First-principles data

compound & symmetry & case & method & remark & result \\
\hline
(101)[010] symmetric tilt boundary of a θ-CuAl$_{2}$ bicrystal with oxygen in interstitial boundary sites & - & 4.34 solute atoms per nm² & r2SCAN meta-GGA & a lower structure of the clean boundary exists & shortest O-Al distance 1.81 Å; expansion normal to the boundary, relative to the clean one 0.02 Å \\
NiAl & Pm-3m & N-O pair (N off-centre on a vacant Ni site and O off-centre on a vacant Ni site), CsCl type structure, 108-site supercell, 4.30 Å apart, on lattice sites 4.96 Å apart, sharing no host neighbours, N beside 4 Al and 1 Ni, O beside 3 Al and 1 Ni & r2SCAN meta-GGA & - & shortest O-Al distance 1.88 Å; displacement of O off the lattice site 1.18 Å \\
aluminum & Fm$\bar{3}$m & substitutional-interstitial W-O pair (W on the Al site), 108-site supercell, 4.31 Å apart, sharing 1 host neighbour, O beside 4 Al & r2SCAN meta-GGA & - & shortest O-Al distance 1.86 Å \\
purple plague & Fm$\bar{3}$m & O interstitial, most stable site, O next to 2 Al & r2SCAN meta-GGA & - & shortest O-Al distance 1.73 Å; distance of O from the nearest ideal Al site 1.51 Å \\